Ni12AlAgCu2 [P-1] / r2SCAN+rVV10 (remark: doubtful: it includes the strain energy of another functional's geometry) / energy of mixing from Ni6AgCu and Ni6AlCu in the C2/m structure 3.742 meV/atom